Simulation summary

At the DFT-PBE level, rhombohedral PbMg3S4 [R3m, rhombohedral] (at 1 GPa) shows a volume strain εV of -2.017 %.
At the DFT (LDA) level, hexagonal MgIn2GeO6 [P-6m2, hexagonal] (at 6 GPa) shows a volume strain εV of -3.205 %.